First-principles data

ordered Cs0.5Rb0.5K2Bi (P-6m2) | r2SCAN+rVV10 | average Bader volume per Cs atom 47.1 Å³ | average Bader volume per Rb atom 37.4 Å³ | average Bader volume per K atom 29.3 Å³ | average Bader volume per Bi atom 88.7 Å³
Ca1 Ga4 O7 (Pmn2_1) | r2SCAN | average Bader volume per Ca atom 15.9 Å³ | average Bader volume per Ga atom 8.9 Å³ | average Bader volume per O atom 16.8 Å³
Ba6PuO8 (Fm-3m) | r2SCAN+U | average Bader volume per Ba atom 25.8 Å³ | average Bader volume per Pu atom 16.4 Å³ | average Bader volume per O atom 17.9 Å³
As1 Cu1 Mg1 (Pnma) | r2SCAN | average Bader volume per Mg atom 6.1 Å³ | average Bader volume per Cu atom 14.1 Å³ | average Bader volume per As atom 28.7 Å³
Ce1 La1 Li2 S4 (P2/m) | r2SCAN | average Bader volume per Li atom 4.2 Å³ | average Bader volume per La atom 20.7 Å³ | average Bader volume per Ce atom 20.1 Å³ | average Bader volume per S atom 33.6 Å³
SrScMgPt2 (I-4m2) | r2SCAN | average Bader volume per Sr atom 19.3 Å³ | average Bader volume per Sc atom 12.2 Å³ | average Bader volume per Mg atom 6.7 Å³ | average Bader volume per Pt atom 36.8 Å³
ErAl3(BO3)4 (R32) | r2SCAN | average Bader volume per Er atom 12.7 Å³ | average Bader volume per Al atom 3.2 Å³ | average Bader volume per B atom 1.4 Å³ | average Bader volume per O atom 12.6 Å³
Au2 In4 Y1 (P2_1/m) | r2SCAN | average Bader volume per Y atom 17.5 Å³ | average Bader volume per Au atom 26.3 Å³ | average Bader volume per In atom 22.2 Å³
Ba1 Bi1 F2 Sr1 (I4mm) | r2SCAN+rVV10 | average Bader volume per Ba atom 26.1 Å³ | average Bader volume per Sr atom 18.7 Å³ | average Bader volume per Bi atom 52.6 Å³ | average Bader volume per F atom 14.9 Å³
Mg2 Pd3 Sc1 (Cmmm) | r2SCAN | average Bader volume per Sc atom 10.4 Å³ | average Bader volume per Mg atom 5.7 Å³ | average Bader volume per Pd atom 25.7 Å³
Cd1 Pt2 Si1 (Pmmn) | r2SCAN | average Bader volume per Pt atom 21.6 Å³ | average Bader volume per Cd atom 18.2 Å³ | average Bader volume per Si atom 8.8 Å³
Ca2 Mo1 O6 Sr1 (P2_1/c) | r2SCAN | average Bader volume per Sr atom 16.3 Å³ | average Bader volume per Ca atom 12.1 Å³ | average Bader volume per Mo atom 8.4 Å³ | average Bader volume per O atom 14.6 Å³
CuTcF7 (C2/c) | r2SCAN+U | average Bader volume per Cu atom 9.0 Å³ | average Bader volume per Tc atom 9.3 Å³ | average Bader volume per F atom 15.0 Å³
Ba2AuSn (P4/mmm) | r2SCAN | average Bader volume per Ba atom 28.6 Å³ | average Bader volume per Au atom 37.2 Å³ | average Bader volume per Sn atom 44.6 Å³
Ag2 Ba2 F7 (C2/m) | r2SCAN | average Bader volume per Ag atom 17.7 Å³ | average Bader volume per Ba atom 24.5 Å³ | average Bader volume per F atom 14.8 Å³
Br12 P1 Y7 (R-3) | r2SCAN+rVV10 | average Bader volume per Y atom 16.2 Å³ | average Bader volume per P atom 30.9 Å³ | average Bader volume per Br atom 36.5 Å³
C12H17Cl2N2O3Re (P1) | r2SCAN+rVV10 | average Bader volume per N atom 10.5 Å³ | average Bader volume per H atom 6.3 Å³ | average Bader volume per Re atom 12.0 Å³ | average Bader volume per C atom 8.9 Å³ | average Bader volume per O atom 16.8 Å³ | average Bader volume per Cl atom 30.7 Å³
Bi2 K3 Sc1 Se6 (C2/m) | r2SCAN+rVV10 | average Bader volume per K atom 21.4 Å³ | average Bader volume per Bi atom 23.6 Å³ | average Bader volume per Sc atom 11.2 Å³ | average Bader volume per Se atom 36.7 Å³
Br1 Cs2 I5 Ti1 (I4mm) | r2SCAN+rVV10 | average Bader volume per Cs atom 38.5 Å³ | average Bader volume per Ti atom 10.2 Å³ | average Bader volume per I atom 46.9 Å³ | average Bader volume per Br atom 39.5 Å³
C32H32N2O4Zn (C2) | r2SCAN+rVV10 | average Bader volume per N atom 12.9 Å³ | average Bader volume per H atom 6.7 Å³ | average Bader volume per Zn atom 11.2 Å³ | average Bader volume per C atom 10.0 Å³ | average Bader volume per O atom 15.2 Å³
Mo1 V1 W1 (Amm2) | r2SCAN | average Bader volume per V atom 10.7 Å³ | average Bader volume per W atom 17.9 Å³ | average Bader volume per Mo atom 16.1 Å³
As1 Sb3 (Pmm2) | r2SCAN+rVV10 | average Bader volume per Sb atom 28.8 Å³ | average Bader volume per As atom 26.8 Å³
Ba2 F6 Pd1 (Cmce) | r2SCAN | average Bader volume per Ba atom 24.2 Å³ | average Bader volume per Pd atom 18.9 Å³ | average Bader volume per F atom 15.7 Å³
Cd(NO3)(OH)·H2O (Pbca) | r2SCAN+rVV10 | average Bader volume per Cd atom 14.7 Å³ | average Bader volume per N atom 5.7 Å³ | average Bader volume per H atom 1.8 Å³ | average Bader volume per O atom 14.9 Å³